Simulation summary

1. NaGaTe₂ (sodium gallium telluride) (I4̄2d): HSE06 calculated least direct gap 2.32 eV
2. MoBS₃ (P3̄m1): r2SCAN+D4 density 4.01 g/cm³, energy above competing phases 19 meV/atom
3. Rh₂TlP₂ (rhodium thallium phosphide) (I4/mmm), (001) face: r2SCAN+rVV10 surface energy 0.39 J/m2
4. Nb-doped WSe₂ (10^17.6 cm⁻³) grown at 1100 °C with an anion share of 0.6: VASP (PBEsol) log10 of the holes per cm³ 17.45, acceptor level 0.0789 eV, log10 of the solubility per cm³ 21.23, supersaturation -1.59 eV
5. Bi₅SbO₈(PO₄)₂ (P2), (010) face: r2SCAN+rVV10 semilocal ionisation energy 7.38 eV, semilocal electron affinity 5.82 eV
6. KScO₂ (potassium scandium oxide) (R3̄m): r²SCAN formation energy -3.04 eV/atom
7. Ni₃B₁₂S₈ (R3̄m), (022̄1) face, non-spin-polarized: r²SCAN work function 5.62 eV
8. BN: monolayer hexagonal BN with 1 O added, and 2 B and 1 N removed, structure 0a3057: our DFT code (PBEsol) energy from the start -1.57 eV
9. MgRhAs (magnesium rhodium arsenide) (Pnma): r²SCAN density 6.88 g/cm³, energy above competing phases 71 meV/atom, cohesive energy 3.98 eV/atom, states at Fermi level 0.44 per eV per atom
10. Si: silicon with 2 As added and 3 Si removed, structure 0c01b8: our DFT code (PBEsol) energy from the start -0.88 eV
11. Al2O3: α-Al2O3 with 1 N added and 3 O removed, in charge state +1, structure f6ee39: r²SCAN energy from the start -0.26 eV
12. ZrPd₂Au intermetallic (I4/mmm), (112) face: PBE adsorption energy of C by PBE 3.52 eV, adsorption energy of O by PBE -0.55 eV, adsorption energy of C less that of O by PBE 4.07 eV
13. NV (charge state −1, side Sn ×3) in zinc-blende SiC under an applied strain of (−2, −2, 0)%: our DFT code (PBE) zero-phonon line 1.525 eV, Huang-Rhys factor S 2.84, Stark dipole along z 2.14 D
14. Pb₄Sc₁₆O₁₉F₁₈ (C2): DD-RSH-CAM calculated band gap by DD-RSH-CAM 4.59 eV
15. ThSnI₆ (thorium tin iodide) (P2₁/m): r2SCAN+rVV10 volume 38.0 Å³/atom
16. BaRu₂B₂ (barium ruthenium boride) (Fddd), (111) face: r²SCAN work function 2.26 eV
17. Cs₂Li₃InS₄ (cesium lithium indium sulfide) (Ibam): r²SCAN volume 25.1 Å³/atom
18. AcGaGe (actinium gallium germanide) (P3m1): r²SCAN volume 25.9 Å³/atom
19. CaMgGa intermetallic (P6̄2m): r²SCAN density 3.08 g/cm³, energy above competing phases -16 meV/atom, cohesive energy 2.61 eV/atom, states at Fermi level 0.53 per eV per atom
20. Ca₂Pd₂Ag intermetallic (Immm), (112) face: r²SCAN surface energy 0.86 J/m2
21. B1 PbTe, (311) face: r2SCAN+rVV10 surface energy 0.44 J/m2
22. CaRuCdH₆ (calcium ruthenium cadmium hydride) (F4̄3m): r²SCAN binding energy of a hydrogen-like donor 57.82 meV, orbital radius of a hydrogen-like donor 6.2 Å, static permittivity that screens a point charge 20.5
23. LaN (lanthanum nitride) (Pnma): r²SCAN calculated band gap 0.25 eV
24. dimer-reconstructed H₃CO–Si(NH)–O–Si–CN surface (strain: +1.5%): PBE strain and crowding energy 0.66 eV per dimer, ionisation energy 5.35 eV